DFT results

ZrNb₃Mn₈(001) surface (Cm) / r²SCAN / surface energy: 2.35 J/m²
BaLa₃As₃S (P6₃/mmc) / r²SCAN / computed band gap: 0.00 eV
BaMoSe₄ (I4₁/a) / r²SCAN / volume: 32.5 Å³ per atom
Sr₃WCr₂MnCu₂ (P3̄m1) / r²SCAN / largest atomic moment: 3.94 μB
L21 Ti₂FeAl / PBEsol / density: 5.20 g/cm³ / energy above competing phases: 176 meV/atom / states at Fermi level: 1.21 per eV per atom
PmP₂O₆Br (P2₁/c) / r2SCAN+rVV10 / formation energy: -2.65 eV per atom
BeMnO₂ (P3₁21) / r2SCAN+U / bulk modulus: 170 GPa
K₂NaI₂ (P4/nmm) / rev-vdW-DF2 / volume: 44.4 Å³ per atom
LaAgMgSe₃ (P1̄) / r2SCAN+rVV10 / density: 6.02 g/cm³ / energy above competing phases: 45 meV/atom / cohesive energy: 4.35 eV/atom / states at Fermi level: 0.02 per eV per atom
Ag₂CrSi (P4/nmm) / r²SCAN / density: 8.33 g/cm³ / energy above competing phases: 49 meV/atom / states at Fermi level: 0.22 per eV per atom
Li₂CoO₂ (P4₂/nmc), element: Li / r2SCAN+U / mean binding energy of the Li: 3.08 eV / mean voltage for removing all the Li: 3.08 V / swelling with the Li, against the emptied crystal: 25.2 % / energy above rivals with all the Li removed: 228 meV per atom
Ta₂MoO₇ (P1) / r2SCAN+U+rVV10 / formation energy: -2.81 eV per atom
TaTcO₄ (I4₁md) / HSE06 / computed least direct gap: 2.14 eV
InGaO₂ (I4/mmm) / r²SCAN / formation energy: -1.53 eV per atom
FeNi₂Bi (Pmna) / r2SCAN+rVV10 / formation energy: -0.05 eV per atom
Sc₃Fe₃Si₂B (P6̄2m) / r²SCAN / density: 4.65 g/cm³ / energy above competing phases: 135 meV/atom / cohesive energy: 5.09 eV/atom / states at Fermi level: 0.42 per eV per atom